{"compound": "YSc2In2N5", "space_group": "Imm2", "method": "DFT (PBEsol)", "heat of formation [eV per atom]": -1.1}
{"compound": "Pd₂RhAl", "space_group": "P4/mmm, No. 123", "method": "DFT (PBEsol)", "heat of formation [eV per atom]": -0.5}
{"compound": "KFeO₃", "space_group": "R3, No. 146", "method": "r2SCAN meta-GGA", "heat of formation [eV per atom]": -1.5}
{"compound": "YTlSSe", "space_group": "P-6m2", "method": "PET-MAD-S 1.6 (machine-learned potential)", "heat of formation [eV per atom]": -1.7}
{"compound": "BaRu₂BGe₂", "space_group": "P4/mmm, No. 123", "method": "r2SCAN meta-GGA", "heat of formation [eV per atom]": -0.5}
{"compound": "MoSbF₆", "space_group": "R-3, No. 148", "method": "r2SCAN meta-GGA", "heat of formation [eV per atom]": -2.4}
{"compound": "BaZnAg3", "space_group": "I4mm", "method": "DFT (PBEsol)", "heat of formation [eV per atom]": -0.2}
{"compound": "Mg₂ZrN₂", "space_group": "P-3m1, No. 164", "method": "SG4", "heat of formation [eV per atom]": -1.1}